Calculations on In2ZrTe3(010) surface (C2/m) (12.8-Å-thick slab) with r2SCAN meta-GGA yield a mean NN distance of 2.947 angstrom, a slab thickness between the outermost nuclei of 11.74 angstrom and a shortest interatomic contact of 2.754 angstrom.